Simulation summary

## H_i in a-In-Ga-O (In:Ga = 2:1), 180-atom sample no. 4
HISS + transition-state theory with r2SCAN prefactors results
remark: a learned potential made the glass; the activation energy is too high, to judge by measurements
common logarithm of the defect's diffusion coefficient in cm² s⁻¹, charge state +1, 100 °C: -18.0
common logarithm of the defect's diffusion coefficient in cm² s⁻¹, charge state +1, 200 °C: -14.5
common logarithm of the defect's diffusion coefficient in cm² s⁻¹, charge state +1, 300 °C: -12.3
common logarithm of the defect's diffusion coefficient in cm² s⁻¹, charge state +1, 400 °C: -10.7

## O-vacancy defect in an a-Ga-Zn-O film composition of Ga:Zn = 2:1 (atomic), 168-atom sample no. 6
DD-PBE0 + transition-state theory with r2SCAN prefactors results
remark: a learned potential made the glass; not checked against measurements; the highest saddle's energy is only estimated
common logarithm of the defect's diffusion coefficient in cm² s⁻¹, charge state +2, 100 °C: -17.9
common logarithm of the defect's diffusion coefficient in cm² s⁻¹, charge state +2, 200 °C: -14.5
common logarithm of the defect's diffusion coefficient in cm² s⁻¹, charge state +2, 300 °C: -12.3
common logarithm of the defect's diffusion coefficient in cm² s⁻¹, charge state +2, 400 °C: -10.7

## O-vacancy defect in an a-In-Zn-O film composition of In:Zn = 1:5 (atomic), 150-atom sample no. 6
DD-PBE0 + transition-state theory with r2SCAN prefactors results
remark: a learned potential made the glass; not checked against measurements
trap-limited defect diffusivity at 100 °C as log10(D in cm²/s), EF at the CBM, trapping in charge state 0: -17.3
trap-limited defect diffusivity at 200 °C as log10(D in cm²/s), EF at the CBM, trapping in charge state 0: -13.9
trap-limited defect diffusivity at 300 °C as log10(D in cm²/s), EF at the CBM, trapping in charge state 0: -11.8
trap-limited defect diffusivity at 400 °C as log10(D in cm²/s), EF at the CBM, trapping in charge state 0: -10.3

## V_O defect in amorphous In-Ga-Zn oxide, In/Ga/Zn = 3/2/1, 174-atom sample no. 7
HSE06 (relaxed in HSE06) + transition-state theory with r2SCAN prefactors results
remark: a learned potential made the glass; not checked against measurements
trap-limited defect diffusivity at 100 °C as log10(D in cm²/s), EF at the CBM, trapping in charge state 0: -16.1
trap-limited defect diffusivity at 200 °C as log10(D in cm²/s), EF at the CBM, trapping in charge state 0: -13.1
trap-limited defect diffusivity at 300 °C as log10(D in cm²/s), EF at the CBM, trapping in charge state 0: -11.1
trap-limited defect diffusivity at 400 °C as log10(D in cm²/s), EF at the CBM, trapping in charge state 0: -9.8

## H_i in a-In-Ga-O (In:Ga = 3:1), 180-atom sample no. 3
HISS + transition-state theory with r2SCAN prefactors results
remark: a learned potential made the glass; the activation energy is too high, to judge by measurements
common logarithm of the defect's diffusion coefficient in cm² s⁻¹, charge state +1, 100 °C: -19.1
common logarithm of the defect's diffusion coefficient in cm² s⁻¹, charge state +1, 200 °C: -15.3
common logarithm of the defect's diffusion coefficient in cm² s⁻¹, charge state +1, 300 °C: -12.8
common logarithm of the defect's diffusion coefficient in cm² s⁻¹, charge state +1, 400 °C: -11.0

## V_O in a-InGaZnO₄ (cooling rate 270 K/ps), 168-atom sample no. 2
r2SCAN + transition-state theory results
remark: a learned potential made the glass; not checked against measurements; corrected for the glass's own relaxation
common logarithm of the defect's diffusion coefficient in cm² s⁻¹, charge state +2, 100 °C: -18.9
common logarithm of the defect's diffusion coefficient in cm² s⁻¹, charge state +2, 200 °C: -15.1
common logarithm of the defect's diffusion coefficient in cm² s⁻¹, charge state +2, 300 °C: -12.5
common logarithm of the defect's diffusion coefficient in cm² s⁻¹, charge state +2, 400 °C: -10.7

## H interstitial in amorphous In-Ga-Zn-O (In:Ga:Zn = 10:1:1), 177-atom sample no. 5
HSE06 (relaxed in HSE06) + transition-state theory with r2SCAN prefactors results
remark: a learned potential made the glass; the activation energy is too high, to judge by measurements
common logarithm of the defect's diffusion coefficient in cm² s⁻¹, charge state +1, 100 °C: -19.2
common logarithm of the defect's diffusion coefficient in cm² s⁻¹, charge state +1, 200 °C: -15.4
common logarithm of the defect's diffusion coefficient in cm² s⁻¹, charge state +1, 300 °C: -12.9
common logarithm of the defect's diffusion coefficient in cm² s⁻¹, charge state +1, 400 °C: -11.2

## H interstitial in amorphous In-Ga-Zn-O (In:Ga:Zn = 3:1:1), 168-atom sample no. 8
HSE06 (relaxed in HSE06) + transition-state theory with r2SCAN prefactors results
remark: a learned potential made the glass; the activation energy is too high, to judge by measurements
common logarithm of the defect's diffusion coefficient in cm² s⁻¹, charge state +1, 100 °C: -20.2
common logarithm of the defect's diffusion coefficient in cm² s⁻¹, charge state +1, 200 °C: -16.1
common logarithm of the defect's diffusion coefficient in cm² s⁻¹, charge state +1, 300 °C: -13.3
common logarithm of the defect's diffusion coefficient in cm² s⁻¹, charge state +1, 400 °C: -11.4

## an O vacancy in amorphous In-Ga-Zn oxide (In:Ga:Zn = 2:1:2), mean over samples
r2SCAN + transition-state theory results
remark: a learned potential made the glass; not checked against measurements
common logarithm of the defect's diffusion coefficient in cm² s⁻¹, charge state +2, 100 °C: -20.6
common logarithm of the defect's diffusion coefficient in cm² s⁻¹, charge state +2, 200 °C: -16.7
common logarithm of the defect's diffusion coefficient in cm² s⁻¹, charge state +2, 300 °C: -14.1
common logarithm of the defect's diffusion coefficient in cm² s⁻¹, charge state +2, 400 °C: -12.3

## V_O defect in amorphous In-Ga-Zn oxide, In/Ga/Zn = 1/4/1, 174-atom sample no. 8
DD-PBE0 + transition-state theory with r2SCAN prefactors results
remark: a learned potential made the glass; not checked against measurements
common logarithm of the defect's diffusion coefficient in cm² s⁻¹, charge state +2, 100 °C: -19.8
common logarithm of the defect's diffusion coefficient in cm² s⁻¹, charge state +2, 200 °C: -15.9
common logarithm of the defect's diffusion coefficient in cm² s⁻¹, charge state +2, 300 °C: -13.3
common logarithm of the defect's diffusion coefficient in cm² s⁻¹, charge state +2, 400 °C: -11.5

## H_i in a-In-Sn-O (In:Sn = 9:1), 153-atom sample no. 5
r2SCAN + transition-state theory results
remark: a learned potential made the glass; the activation energy is too high, to judge by measurements
common logarithm of the defect's diffusion coefficient in cm² s⁻¹, charge state +1, 100 °C: -18.0
common logarithm of the defect's diffusion coefficient in cm² s⁻¹, charge state +1, 200 °C: -14.7
common logarithm of the defect's diffusion coefficient in cm² s⁻¹, charge state +1, 300 °C: -12.6
common logarithm of the defect's diffusion coefficient in cm² s⁻¹, charge state +1, 400 °C: -11.1

## O-vacancy defect in an a-In-Ga-O film composition of In:Ga = 1:1 (atomic), 180-atom sample no. 7
DD-PBE0 + transition-state theory with r2SCAN prefactors results
remark: a learned potential made the glass; not checked against measurements; corrected for the glass's own relaxation
trap-limited defect diffusivity at 100 °C as log10(D in cm²/s), EF at the CBM, trapping in charge state 0: -25.8
trap-limited defect diffusivity at 200 °C as log10(D in cm²/s), EF at the CBM, trapping in charge state 0: -20.6
trap-limited defect diffusivity at 300 °C as log10(D in cm²/s), EF at the CBM, trapping in charge state 0: -17.2
trap-limited defect diffusivity at 400 °C as log10(D in cm²/s), EF at the CBM, trapping in charge state 0: -14.9

## an O vacancy in amorphous In-Ga-Zn oxide (In:Ga:Zn = 1:3:6), 154-atom sample no. 8
HSE06 (relaxed in HSE06) + transition-state theory with r2SCAN prefactors results
remark: a learned potential made the glass; not checked against measurements
common logarithm of the defect's diffusion coefficient in cm² s⁻¹, charge state +2, 100 °C: -16.4
common logarithm of the defect's diffusion coefficient in cm² s⁻¹, charge state +2, 200 °C: -13.3
common logarithm of the defect's diffusion coefficient in cm² s⁻¹, charge state +2, 300 °C: -11.2
common logarithm of the defect's diffusion coefficient in cm² s⁻¹, charge state +2, 400 °C: -9.7

## V_O defect in amorphous In-Ga-Zn oxide, In/Ga/Zn = 3/1/2, 168-atom sample no. 1
HSE06 + transition-state theory with r2SCAN prefactors results
remark: a learned potential made the glass; not checked against measurements; corrected for the glass's own relaxation
common logarithm of the defect's diffusion coefficient in cm² s⁻¹, charge state +2, 100 °C: -19.2
common logarithm of the defect's diffusion coefficient in cm² s⁻¹, charge state +2, 200 °C: -15.4
common logarithm of the defect's diffusion coefficient in cm² s⁻¹, charge state +2, 300 °C: -12.9
common logarithm of the defect's diffusion coefficient in cm² s⁻¹, charge state +2, 400 °C: -11.2

## H_i in a-In-Ga-O (In:Ga = 1:2), 180-atom sample no. 4
HSE06 + transition-state theory with r2SCAN prefactors results
remark: a learned potential made the glass; the activation energy is too high, to judge by measurements
common logarithm of the defect's diffusion coefficient in cm² s⁻¹, charge state +1, 100 °C: -22.1
common logarithm of the defect's diffusion coefficient in cm² s⁻¹, charge state +1, 200 °C: -17.8
common logarithm of the defect's diffusion coefficient in cm² s⁻¹, charge state +1, 300 °C: -15.0
common logarithm of the defect's diffusion coefficient in cm² s⁻¹, charge state +1, 400 °C: -13.0

## H interstitial in amorphous In-Ga-Zn-O (In:Ga:Zn = 2:3:1), mean over samples
DD-PBE0 + transition-state theory with r2SCAN prefactors results
remark: a learned potential made the glass; the activation energy is too high, to judge by measurements
trap-limited defect diffusivity at 100 °C as log10(D in cm²/s), EF at the CBM, trapping in charge state -1: -20.5
trap-limited defect diffusivity at 200 °C as log10(D in cm²/s), EF at the CBM, trapping in charge state -1: -16.5
trap-limited defect diffusivity at 300 °C as log10(D in cm²/s), EF at the CBM, trapping in charge state -1: -13.9
trap-limited defect diffusivity at 400 °C as log10(D in cm²/s), EF at the CBM, trapping in charge state -1: -12.0

## interstitial H in amorphous Ga2O3, 180-atom sample no. 8
r2SCAN + transition-state theory results
remark: a learned potential made the glass; the activation energy is too high, to judge by measurements
common logarithm of the defect's diffusion coefficient in cm² s⁻¹, charge state +1, 100 °C: -19.3
common logarithm of the defect's diffusion coefficient in cm² s⁻¹, charge state +1, 200 °C: -15.6
common logarithm of the defect's diffusion coefficient in cm² s⁻¹, charge state +1, 300 °C: -13.2
common logarithm of the defect's diffusion coefficient in cm² s⁻¹, charge state +1, 400 °C: -11.5

## H interstitial in amorphous In-Ga-Zn-O (In:Ga:Zn = 1:1:2), mean over samples
r2SCAN + transition-state theory results
remark: a learned potential made the glass; the activation energy is too high, to judge by measurements
common logarithm of the defect's diffusion coefficient in cm² s⁻¹, charge state +1, 100 °C: -17.3
common logarithm of the defect's diffusion coefficient in cm² s⁻¹, charge state +1, 200 °C: -14.0
common logarithm of the defect's diffusion coefficient in cm² s⁻¹, charge state +1, 300 °C: -11.9
common logarithm of the defect's diffusion coefficient in cm² s⁻¹, charge state +1, 400 °C: -10.4

## H_i in a-In-Ga-O (In:Ga = 1:5), 180-atom sample no. 5
r2SCAN + transition-state theory results
remark: a learned potential made the glass; the activation energy is too high, to judge by measurements
trap-limited defect diffusivity at 100 °C as log10(D in cm²/s), EF at the CBM, trapping in charge state -1: -16.7
trap-limited defect diffusivity at 200 °C as log10(D in cm²/s), EF at the CBM, trapping in charge state -1: -13.7
trap-limited defect diffusivity at 300 °C as log10(D in cm²/s), EF at the CBM, trapping in charge state -1: -11.7
trap-limited defect diffusivity at 400 °C as log10(D in cm²/s), EF at the CBM, trapping in charge state -1: -10.3

## an O vacancy in amorphous In-Zn oxide (In:Zn = 5:1), 174-atom sample no. 3
r2SCAN + transition-state theory results
remark: a learned potential made the glass; not checked against measurements; corrected for the glass's own relaxation
common logarithm of the defect's diffusion coefficient in cm² s⁻¹, charge state +2, 100 °C: -15.8
common logarithm of the defect's diffusion coefficient in cm² s⁻¹, charge state +2, 200 °C: -12.6
common logarithm of the defect's diffusion coefficient in cm² s⁻¹, charge state +2, 300 °C: -10.6
common logarithm of the defect's diffusion coefficient in cm² s⁻¹, charge state +2, 400 °C: -9.1

## H_i in a-In-Zn-O (In:Zn = 1:2), 156-atom sample no. 6
r2SCAN + transition-state theory results
remark: a learned potential made the glass; the activation energy is too high, to judge by measurements
common logarithm of the defect's diffusion coefficient in cm² s⁻¹, charge state +1, 100 °C: -16.5
common logarithm of the defect's diffusion coefficient in cm² s⁻¹, charge state +1, 200 °C: -13.2
common logarithm of the defect's diffusion coefficient in cm² s⁻¹, charge state +1, 300 °C: -11.0
common logarithm of the defect's diffusion coefficient in cm² s⁻¹, charge state +1, 400 °C: -9.4

## V_O defect in amorphous In-Ga-Zn oxide, In/Ga/Zn = 1/2/1, 171-atom sample no. 8
r2SCAN + transition-state theory results
remark: a learned potential made the glass; not checked against measurements; corrected for the glass's own relaxation
common logarithm of the defect's diffusion coefficient in cm² s⁻¹, charge state +2, 100 °C: -19.5
common logarithm of the defect's diffusion coefficient in cm² s⁻¹, charge state +2, 200 °C: -15.7
common logarithm of the defect's diffusion coefficient in cm² s⁻¹, charge state +2, 300 °C: -13.2
common logarithm of the defect's diffusion coefficient in cm² s⁻¹, charge state +2, 400 °C: -11.5

## V_O defect in amorphous In-Ga-Zn oxide, In/Ga/Zn = 4/1/1, mean over samples
HSE06 (relaxed in HSE06) + transition-state theory with r2SCAN prefactors results
remark: a learned potential made the glass; not checked against measurements
common logarithm of the defect's diffusion coefficient in cm² s⁻¹, charge state +2, 100 °C: -19.3
common logarithm of the defect's diffusion coefficient in cm² s⁻¹, charge state +2, 200 °C: -15.4
common logarithm of the defect's diffusion coefficient in cm² s⁻¹, charge state +2, 300 °C: -13.0
common logarithm of the defect's diffusion coefficient in cm² s⁻¹, charge state +2, 400 °C: -11.3

## H interstitial in amorphous In-Ga-Zn-O (In:Ga:Zn = 1:3:2), 168-atom sample no. 4
HISS + transition-state theory with r2SCAN prefactors results
remark: a learned potential made the glass; the activation energy is too high, to judge by measurements; the highest saddle's energy is only estimated
trap-limited defect diffusivity at 100 °C as log10(D in cm²/s), EF at the CBM, trapping in charge state -1: -19.7
trap-limited defect diffusivity at 200 °C as log10(D in cm²/s), EF at the CBM, trapping in charge state -1: -15.9
trap-limited defect diffusivity at 300 °C as log10(D in cm²/s), EF at the CBM, trapping in charge state -1: -13.4
trap-limited defect diffusivity at 400 °C as log10(D in cm²/s), EF at the CBM, trapping in charge state -1: -11.6

## H_i in a-In-Zn-O (In:Zn = 2:1), mean over samples
HSE06 (relaxed in HSE06) + transition-state theory with r2SCAN prefactors results
remark: a learned potential made the glass; the activation energy is too high, to judge by measurements
trap-limited defect diffusivity at 100 °C as log10(D in cm²/s), EF at the CBM, trapping in charge state -1: -18.8
trap-limited defect diffusivity at 200 °C as log10(D in cm²/s), EF at the CBM, trapping in charge state -1: -15.1
trap-limited defect diffusivity at 300 °C as log10(D in cm²/s), EF at the CBM, trapping in charge state -1: -12.7
trap-limited defect diffusivity at 400 °C as log10(D in cm²/s), EF at the CBM, trapping in charge state -1: -11.0

## interstitial H in amorphous In-Ga-Zn oxide (In:Ga:Zn = 2:1:1), 171-atom sample no. 7
HSE06 (relaxed in HSE06) + transition-state theory with r2SCAN prefactors results
remark: a learned potential made the glass; the activation energy is too high, to judge by measurements
common logarithm of the defect's diffusion coefficient in cm² s⁻¹, charge state +1, 100 °C: -16.7
common logarithm of the defect's diffusion coefficient in cm² s⁻¹, charge state +1, 200 °C: -13.4
common logarithm of the defect's diffusion coefficient in cm² s⁻¹, charge state +1, 300 °C: -11.2
common logarithm of the defect's diffusion coefficient in cm² s⁻¹, charge state +1, 400 °C: -9.7

## interstitial H in amorphous In2O3, 180-atom sample no. 7
HISS + transition-state theory with r2SCAN prefactors results
remark: a learned potential made the glass; the activation energy is too high, to judge by measurements
common logarithm of the defect's diffusion coefficient in cm² s⁻¹, charge state +1, 100 °C: -18.2
common logarithm of the defect's diffusion coefficient in cm² s⁻¹, charge state +1, 200 °C: -14.7
common logarithm of the defect's diffusion coefficient in cm² s⁻¹, charge state +1, 300 °C: -12.4
common logarithm of the defect's diffusion coefficient in cm² s⁻¹, charge state +1, 400 °C: -10.8

## interstitial H in amorphous In-Zn oxide (In:Zn = 1:3), 153-atom sample no. 6
r2SCAN + transition-state theory results
remark: a learned potential made the glass; the activation energy is too high, to judge by measurements
common logarithm of the defect's diffusion coefficient in cm² s⁻¹, charge state +1, 100 °C: -22.3
common logarithm of the defect's diffusion coefficient in cm² s⁻¹, charge state +1, 200 °C: -17.9
common logarithm of the defect's diffusion coefficient in cm² s⁻¹, charge state +1, 300 °C: -15.0
common logarithm of the defect's diffusion coefficient in cm² s⁻¹, charge state +1, 400 °C: -12.9

## O-vacancy defect in an a-In-Zn-O film composition of In:Zn = 1:1 (atomic), 162-atom sample no. 3
r2SCAN + transition-state theory results
remark: a learned potential made the glass; not checked against measurements
common logarithm of the defect's diffusion coefficient in cm² s⁻¹, charge state +2, 100 °C: -13.9
common logarithm of the defect's diffusion coefficient in cm² s⁻¹, charge state +2, 200 °C: -11.8
common logarithm of the defect's diffusion coefficient in cm² s⁻¹, charge state +2, 300 °C: -10.4
common logarithm of the defect's diffusion coefficient in cm² s⁻¹, charge state +2, 400 °C: -9.4

## H_i in a-Ga-Zn-O (Ga:Zn = 1:1), 162-atom sample no. 3
r2SCAN + transition-state theory results
remark: a learned potential made the glass; the activation energy is too high, to judge by measurements
trap-limited defect diffusivity at 100 °C as log10(D in cm²/s), EF at the CBM, trapping in charge state -1: -17.6
trap-limited defect diffusivity at 200 °C as log10(D in cm²/s), EF at the CBM, trapping in charge state -1: -13.9
trap-limited defect diffusivity at 300 °C as log10(D in cm²/s), EF at the CBM, trapping in charge state -1: -11.6
trap-limited defect diffusivity at 400 °C as log10(D in cm²/s), EF at the CBM, trapping in charge state -1: -9.9

## H_i in a-Ga-Zn-O (Ga:Zn = 5:1), 174-atom sample no. 1
HISS + transition-state theory with r2SCAN prefactors results
remark: a learned potential made the glass; the activation energy is too high, to judge by measurements
trap-limited defect diffusivity at 100 °C as log10(D in cm²/s), EF at the CBM, trapping in charge state -1: -24.2
trap-limited defect diffusivity at 200 °C as log10(D in cm²/s), EF at the CBM, trapping in charge state -1: -19.2
trap-limited defect diffusivity at 300 °C as log10(D in cm²/s), EF at the CBM, trapping in charge state -1: -16.0
trap-limited defect diffusivity at 400 °C as log10(D in cm²/s), EF at the CBM, trapping in charge state -1: -13.7

## V_O defect in amorphous In-Ga-Zn oxide, In/Ga/Zn = 5/1/6, 162-atom sample no. 5
HSE06 (relaxed in HSE06) + transition-state theory with r2SCAN prefactors results
remark: a learned potential made the glass; not checked against measurements
trap-limited defect diffusivity at 100 °C as log10(D in cm²/s), EF at the CBM, trapping in charge state 0: -15.5
trap-limited defect diffusivity at 200 °C as log10(D in cm²/s), EF at the CBM, trapping in charge state 0: -12.4
trap-limited defect diffusivity at 300 °C as log10(D in cm²/s), EF at the CBM, trapping in charge state 0: -10.5
trap-limited defect diffusivity at 400 °C as log10(D in cm²/s), EF at the CBM, trapping in charge state 0: -9.1